Computed values

hexagonal Tl2VCS (P-6m2), opposite spins on successive (10-10) layers / DFT-LDA / theoretical density: 8.934 g cm⁻³ / average nearest-neighbour interatomic distance: 2.421 angstrom